At the r2SCAN+rVV10 level, SiSe (space group Cmc21) shows an average self-force constant of Si of 240 N/m and an average self-force constant of Se of 140 N/m. According to r²SCAN, CaAg2GaF8 (space group P2/m) has an average self-force constant of Ag of 123 N/m, an average self-force constant of Ca of 135 N/m, an average self-force constant of Ga of 342 N/m and an average self-force constant of F of 100 N/m. According to r²SCAN, K₂SrP₂O₆ (space group C2/m) has an average self-force constant of K of 35 N/m, an average self-force constant of Sr of 138 N/m, an average self-force constant of P of 914 N/m and an average self-force constant of O of 304 N/m. At the r²SCAN level, cotunnite hafnium oxide shows an average self-force constant of Hf of 361 N/m and an average self-force constant of O of 241 N/m. According to r²SCAN, RuO(SO₄) (space group C2/c) has an average self-force constant of Ru of 515 N/m, an average self-force constant of S of 1130 N/m and an average self-force constant of O of 349 N/m. According to r2SCAN+rVV10, Rb3KS2 (space group P-4m2) has an average self-force constant of Rb of 33 N/m, an average self-force constant of K of 26 N/m and an average self-force constant of S of 48 N/m. According to r²SCAN, Lu₄Hf₃O₁₂ (space group P1̄) has an average self-force constant of Lu of 250 N/m, an average self-force constant of Hf of 373 N/m and an average self-force constant of O of 206 N/m. At the r²SCAN level, Ba3Pt4Al4 (space group Cmcm) shows an average self-force constant of Ba of 51 N/m, an average self-force constant of Pt of 99 N/m and an average self-force constant of Al of 117 N/m. At the r²SCAN level, NASICON-type SrZr₄(PO₄)₆ shows an average self-force constant of Sr of 81 N/m, an average self-force constant of Zr of 402 N/m, an average self-force constant of P of 1018 N/m and an average self-force constant of O of 350 N/m. According to r2SCAN+U, SrMnO₄ (strontium manganate(VI)) (space group P2₁/c) has an average self-force constant of Sr of 84 N/m, an average self-force constant of Mn of 880 N/m and an average self-force constant of O of 239 N/m. At the r²SCAN level, FePt₂O₆ (space group P3̄1m) shows an average self-force constant of Fe of 107 N/m, an average self-force constant of Pt of 663 N/m and an average self-force constant of O of 227 N/m. At the r2SCAN+U level, Mg₂MnSbO₆ (space group P1) shows an average self-force constant of Mg of 175 N/m, an average self-force constant of Mn of 296 N/m, an average self-force constant of Sb of 579 N/m and an average self-force constant of O of 222 N/m.